{"compound": "Ba₄O₁₀Ti₃", "space_group": "#42", "method": "DFT-r2SCAN", "rms displacement at 298 K (O, a) [Å]": 0.083, "rms displacement at 298 K (O, b) [Å]": 0.080, "rms displacement at 298 K (O, c) [Å]": 0.084}